First-principles data

Q: What does PBEsol+D3 give for Sb2S2Te [R-3m] (+0.75% biaxial strain parallel to (0001))?
A: The volume per atom is 25 Å³/atom.

Q: What does HSE06 give for B27 TiSi (+1.6% biaxial (100) strain at constant perpendicular cell length)?
A: The calculated band gap is 0.0 eV.
As measured, unstrained TiSi (Pnma) has a band gap of 0 eV (metallic, no gap).

Q: What does HSE06 give for In5AlP4As2 [P3m1] (+0.8% biaxial strain parallel to (0001))?
A: The lattice strain perpendicular to the (0001) planes is -0.406 %.

Q: What does r2SCAN give for Zr2W2C3 [Imm2]?
A: The electron-phonon coupling constant λ is 0.966 and the conduction-electron mean free path at 300 K is 2.158 nm.

Task: estimate the r2SCAN result for Au2GeSiS4 [Fmm2] (remark: doubtful: two programs disagree under PBEsol).
Answer: lattice parameter c 10.91 angstrom

Task: estimate the r2SCAN result for MgCdS2 [R3m].
Answer: volume per atom 24 Å³/atom

Q: What does PBEsol give for CsK2I3 [P-3m1]?
A: The hole conductivity effective mass (directional harmonic mean) is 1.147 m_e, the shear modulus (VRH average) is 5.43 GPa, the VRH Young's modulus is 14.04 GPa, the elastic constant C11 is 17.92 GPa and the elastic constant C12 is 6.26 GPa.

Task: estimate the PET-MAD-S 1.6 (machine-learned potential) result for AlB3As4 [R3m] (at the lattice parameters of AlB3P4).
Answer: lowest Γ-point phonon frequency excluding acoustic modes (imaginary reported as negative) 52.40 cm-1

Task: estimate the PBEsol result for CaLaCd2Si2 [Imm2].
Answer: volume per atom 23 Å³/atom

Task: estimate the r2SCAN result for TiNb5 [C2/m].
Answer: volume per atom 18 Å³/atom

Task: estimate the MS2 result for coloradoite (HgTe) (-0.5% uniaxial strain parallel to [110]).
Answer: strain energy Es 0.096 meV per atom and uniaxial tensile stress (negative in compression) -0.171 GPa

Task: estimate the r²SCAN+SOC result for WCu5 [Cmmm].
Answer: volume per atom 12 Å³/atom

Q: What does PBEsol give for rock-salt SnS [Fm-3m] (remark: without LO-TO splitting)?
A: The highest optical phonon frequency at Γ is 37 cm-1.

Q: What does PET-OMAD-S (machine-learned potential) give for WZrSiGe [Pmm2]?
A: The lowest Γ-point phonon frequency excluding acoustic modes (imaginary reported as negative) is 40.10 cm-1.

Q: What does HLE16 give for YTl2BiS4 [P2/m]?
A: The hole conductivity effective mass (directional harmonic mean) is 0.588 m_e.

Task: estimate the HSE06 result for TaSn3S5TeSe2 [Pm] (remark: doubtful: it includes the strain energy of another functional's geometry).
Answer: formation energy per atom -0.5 eV atom⁻¹

Task: estimate the HISS result for Ni3Pd [Pm-3m] (on the lattice of Ni3Fe).
Answer: calculated band gap 0.0 eV

Task: estimate the PBEsol result for CsK2Cu3As2 [R-3m].
Answer: B0 27 GPa

Task: estimate the LDA result for TaNb3Mo4 [Pmmm].
Answer: calculated band gap 0.0 eV

Q: What does r2SCAN give for TaV2Mo3 [Cmmm]?
A: The volume per atom is 15 Å³/atom.

Q: What does PBEsol give for GaAl2N3 [I4/mmm] (at 20 GPa)?
A: The lowest Γ-point phonon frequency excluding acoustic modes (imaginary reported as negative) is 218.0 cm-1, the lattice thermal conductivity at 300 K, averaged over x, y and z is 51.92 W/(m K), the in-plane (⊥ c) lattice thermal conductivity at 300 K is 58.31 W/(m K) and the isotropic average of the lattice thermal conductivity tensor at 300 K in the absence of isotopic disorder is 52.53 W/(m K).

Q: What does HSE06 give for Y2ZnIn [Fm-3m] (+1.5% biaxial strain parallel to (110))?
A: The calculated band gap is 0.0 eV.

Task: estimate the r²SCAN50 result for Mg3CdTeS3 [R3m] (-1% uniaxial strain parallel to [11-20]).
Answer: calculated Eg (direct) 4.944 eV

Task: estimate the PET-MAD-S 1.6 (machine-learned potential) result for Sc2Rh6B [Fm-3m].
Answer: shear modulus (VRH average) 78.53 GPa, VRH Young's modulus 208.6 GPa, elastic constant C11 293.0 GPa, elastic constant C12 157.4 GPa, elastic constant C44 86.63 GPa and polycrystalline Poisson's ratio ν (Hill average) 0.328